Calculated properties

IGZO (P2/m, no. 10), W at the In position complexed with a Ga monovacancy, Ga and Zn ordered in rows, charge +2, spin 1, on the In site with 6 O at a mean 2.19 Å, about C1 symmetry, nucleus: O with 2 Zn at 1.96 to 1.97 Å and 1 Ga at 2.16 Å, with the most spin
functional: hybrid DFT (HSE06)
p-projected spin magnetization within the atom's PAW sphere: 0.699 electrons

reaction iPr-amd* → CH3CH(CH3)NC(CH3)NC(CH3)CH3* + H* on Cu(111), iPr-amd: N,N'-diisopropylacetamidinate
functional: RPBE//rev-vdW-DF2
remark: not checked against measurements
reaction energy relative to isolated adsorbed species, without coadsorbate interactions: 0.98 eV

W(110) with 0.9 Cl/nm² on the terrace, etch step *WOCl3 + *Cl → WOCl4(g) (the W is an adatom, and takes Cl from the terrace), A = 1.13 nm² per surface cell
functional: RPBE//r2SCAN+rVV10
remark: not checked against measurements
ΔEr for forming the separated products: 3.49 eV
reaction energy, final state the adsorbed product in its most stable form found: 1.38 eV
negative of the adsorption energy of the gaseous product in its most stable adsorbed form found: 2.12 eV

In2O3 (Ia-3) with Ta on 6.25% of the In sites (1.9×10²¹ cm⁻³), periodic array of neutral dopants, site beside 6 O, at the undoped r2SCAN lattice, site symmetry 2, no spin-orbit coupling
functional: LAK on r2SCAN geometries
remark: the same calculation in HSE06 missed its lab check; another form is close in energy, and other methods may prefer it; its carriers just fill a band of the ordered array, and might be free in a random alloy
calculated Δ(EC − EV) on doping for the host-like band edges: 0.190 eV

NiAl(110), terrace coverage 1.1 Cl/nm², etch step *Ni + *Cl → NiCl(g) (the Ni is an adatom, and takes Cl from the terrace), A = 0.92 nm² per surface cell
functional: transition-state theory on r2SCAN+rVV10
remark: not checked against measurements; another form of the site takes a further ligand with no barrier; the products lie above the transition state
log10[k(25 °C)/s⁻¹] for crossing the barrier: 11.9

gas-phase reaction Mo(MeCp)(CO)2(NO) + Si(OH)(NH2)3 → Mo(OSi(NH2)3)(CO)2(NO) + MeCpH, second reactant: a molecular model of a silanol on nitride; surface modeled: silicon nitride; MeCpH: 1-methylcyclopentadiene
functional: ωB97X-D3(BJ)
remark: the new group bends back onto the metal, which a surface may not allow
Mo-O distance (new bond, first product): 2.03 Å
Mayer bond order of the new Mo-O bond in the first product: 0.60
Hirshfeld stockholder charge on the first product's molybdenum atom: 0.48 e

Pb2ZrTiO6 (R3m), Si on Zr's site
functional: r2SCAN with HSE06 band edges
remark: the host's gap is unsure; the carriers probably lie mostly on the host's atoms
(0/2+) level relative to the valence band maximum: 0.46 eV
(0/2+) level's depth below the conduction band minimum: 3.42 eV

electron-impact fragmentation of Hf(NH2)4 gas into the positive ion Hf(NH2)3⁺ and the negative ion NH2⁻
functional: r2SCAN-D4//ωB97X-D3(BJ)
remark: not checked against measurements
thermodynamic energy threshold E_thr at 0 K: 9.65 eV